Q: What does r2SCAN meta-GGA give for a C dopant on a Ti site in rhombohedral BaTiO3?
A: The nearest-neighbour distance dNN of C (neighbour: O), charge +4 is 1.30 Å, the off-centre displacement of the C atom at charge +4 is 0.93 Å, the nearest-neighbour distance dNN of C (neighbour: O), charge 0 is 1.29 Å and the off-centre displacement of the C atom at charge 0 is 0.96 Å.

Q: What does HSE06 hybrid DFT give for a C dopant on a Zr site in polar orthorhombic ZrO2?
A: The nearest-neighbour distance dNN of C (neighbour: O), charge +4 is 1.24 Å, the off-centre displacement of the C atom at charge +4 is 1.16 Å, the nearest-neighbour distance dNN of C (neighbour: O), charge +2 is 1.27 Å, the off-centre displacement of the C atom at charge +2 is 1.31 Å, the nearest-neighbour distance dNN of C (neighbour: O), charge 0 is 1.28 Å and the off-centre displacement of the C atom at charge 0 is 1.29 Å.